{"formula": "4H-silicon carbide", "case": "pair made of vanadium at the Si position and a F interstitial, 4H polytype, charge +1, spin 1/2, on the quasi-cubic site of Si, about C1 symmetry, nucleus: C with 3 Si at 1.82 to 1.87 Å and 1 V at 1.99 Å, 1.99 Å from the atom with the most spin", "xc": "PBEsol on HSE06 geometries", "isotropic ¹³C hyperfine coupling a [MHz]": -6.04, "axial ¹³C hyperfine coupling b (A∥ = a + 2b) [MHz]": 3.19, "net spin on the atom (in its Voronoi cell) [electrons]": 0.020}
{"formula": "diamond (carbon)", "case": "W on a lattice site, charge -1, spin 1/2, about D2d symmetry, nucleus: C with 4 C at 1.52 to 1.55 Å, 3.93 Å from the atom with the most spin, mean of 4 alike", "xc": "r2SCAN on HSE06 geometries", "remark": "in a test radical the isotropic part was over 25% off the all-electron value", "isotropic ¹³C hyperfine coupling a [MHz]": 4.43, "axial ¹³C hyperfine coupling b (A∥ = a + 2b) [MHz]": 0.82}